Simulation summary

crystal, space group, method, longitudinal speed of sound in a polycrystal [km/s], transverse speed of sound in a polycrystal [km/s], elastic Debye temperature [K], observed
rhombohedral LuBiAl₂O₆, "R3, #146", DFT (PBE), 5.697, 3.335, 496.9, -
B1 scandium(III) nitride, -, MACE-MPA-0 (machine-learned potential), 9.809, 6.204, 899.9, Debye temperature = 721 K
trigonal Sc₃CuRu₂, "P3̄m1, #164", DFT (PBE), 5.453, 2.855, 371.7, -
diamond cubic Si, Fd-3m, DFT (PBEsol), 8.696, 5.139, 623.2, "longitudinal speed of sound = 8.95 km/s (298 K, isotropic average from elastic moduli), transverse speed of sound = 5.4 km/s, Debye temperature = 647 K (diamond, 0 K)"